Simulation summary

Calculations on W on the Cu site at the (112)[1-10] symmetric tilt grain boundary in θ-CuAl2 (most stable site, one solute atom per 0.83 nm²) with DFT (r2SCAN) yield a distance from the W solute to the nearest Al atom of 2.55 angstrom, a distance from the W solute to the nearest Cu atom of 2.64 angstrom, a Bader charge of the tungsten solute of -3.07 e and a volume of the Voronoi polyhedron around the W solute of 14.6 Å³.